Computed values

We ran r2SCAN meta-GGA on BeCdO2 [I-42d] and found that its volume per atom is 10 Å³ per atom.